Task: estimate the ωB97M-V//ωB97X-D3(BJ) result for gaseous CrO2(OH)(OiPr) (name: hydroxo(isopropoxo)dioxochromium).
Answer: O 2p share of the orbital emptied by vertical ionization 73 %, C 2p share of the orbital emptied by vertical ionization 17 %, H 1s share of the orbital emptied by vertical ionization 6 % and root-mean-square radius of the orbital emptied by vertical ionization 1.8 Å